Computed values

| formula | symmetry | case | functional | remark | result |
|---|---|---|---|---|---|
| Cr1 N3 Nb1 W1 | P3m1 | - | LDA (VWN) | not the ground state; doubtful | density of states within about 0.2 eV of the Fermi level 0.612 states/eV per atom |
| Hf2 Mo1 Si4 Ti1 | Pm | -2% isotropic strain within the (001) plane | WC | - | density of states within about 0.2 eV of the Fermi level 0.497 states/eV per atom |
| C1 Fe1 O2 Sr1 | P4/mmm | - | r²SCAN | - | density of states within about 0.2 eV of the Fermi level 0.240 states/eV per atom; spin polarisation near the Fermi level 13.68 %; largest spin moment on one atom 2.778 μB |
| Ga | C2/c | - | WC | - | density of states within about 0.2 eV of the Fermi level 0.363 states/eV per atom |
| L12 HfRh$_{3}$ | - | - | r²SCAN | - | density of states within about 0.2 eV of the Fermi level 0.809 states/eV per atom; mean Fermi velocity 4.645 10⁵ m/s |
| InGaAsSb | P3m1 | -0.5% biaxial strain in the (0001) plane | r²SCAN | - | density of states within about 0.2 eV of the Fermi level 0.090 states/eV per atom |
| BaPb | Cmcm | - | PBEsol+D3 | - | density of states within about 0.2 eV of the Fermi level 0.432 states/eV per atom |
| Sn2SiC | Cm | - | LAK | - | density of states within about 0.2 eV of the Fermi level 0.283 states/eV per atom |